Computed values

Task: estimate the DFT-r2SCAN result for Ti$_4$Ir$_3$ (I4/mmm).
Answer: bulk elastic modulus 213 GPa

Task: estimate the DFT-r2SCAN result for CsHgAlTe$_3$ (P2$_1$/c).
Answer: net magnetization 0.00 μB per atom

Task: estimate the isotropic Eliashberg theory in PBEsol result for Mn3BeSi4 (P4/mmm).
Answer: isotropic Eliashberg T$_c$ 0.1 K

Task: estimate the r²SCAN, from the optical spectrum result for Ba$_{15}$O$_{14}$ (Fmmm).
Answer: intraband plasma frequency 1.92 eV

Task: estimate the DFT-r2SCAN result for ScO (Fm-3m).
Answer: net magnetization 0.00 μB per atom

Task: estimate the DFT-r2SCAN result for LiCaPO4 (P63).
Answer: shear modulus of elasticity 43 GPa and elastic modulus 109 GPa

Q: What does r²SCAN+rVV10 give for Mg6Be24Se25S5 (Pm)?
A: The bulk elastic modulus is 80 GPa.

Q: What does DFT-r2SCAN give for Zr$_{10}$Al$_9$C$_{16}$ (P6$_3$/mmc)?
A: The atomic volume is 12.2 Å³ per atom.

Task: estimate the DFT-r2SCAN result for Pd$_4$ZnAl$_3$ (R3).
Answer: width of the energy window where the principal components of Re ε differ in sign 0.00 eV, C*$_{ab}$ 13, L* 78, CIE a* 2, color coordinate b* 13 and lowest of the three principal plasma energies 5.57 eV

Task: estimate the HSE06 with spin-orbit coupling result for GeS2 (P42/nmc).
Answer: E$_g$,dir − E$_g$ (HSE06+SOC) 0.15 eV and HSE06 energy gap without minus with spin-orbit interaction 0.00 eV

Task: estimate the r²SCAN+rVV10 result for NaIrSe$_2$ (R-3m).
Answer: volumetric mass density 7.69 g/cm³, E$_{hull}$ (compound itself excluded from the hull) 28 meV atom⁻¹ and atomization energy per atom 4.24 eV/atom

Task: estimate the DFT-r2SCAN result for ordered CuSe$_{0.5}$S$_{0.5}$ (P4/nmm).
Answer: bulk elastic modulus 30 GPa

Q: What does an optimally tuned hybrid (PBE-based, with a spin-orbit correction) give for CuN$_3$ (I4$_1$/amd)?
A: The excess of the minimum direct energy gap over E$_g$ as predicted by the optimally tuned hybrid is 0.00 eV.

Q: What does DFT-r2SCAN give for Na2MgGa3F12 (P-1)?
A: The net magnetization is 0.00 μB per atom.

Task: estimate the DFT-r2SCAN result for Li$_2$Cu$_9$NiGa$_4$S$_{16}$ (P-42m).
Answer: bulk elastic modulus 74 GPa

Q: What does DFT-HSE06 give for BaB$_2$N$_2$F$_2$ (P-3)?
A: The theoretical E$_{gap}$ is 5.72 eV.